Lu2NiGe6 (lutetium nickel germanide) in C2/m, monoclinic, (001) surface, nonmagnetic calculation; r2SCAN; γ_surf: 1.25 J m-2
In6Mg25PbAg8Te40(210) slab in P-4, tetragonal; r2SCAN+rVV10; γ_surf: 0.51 J m-2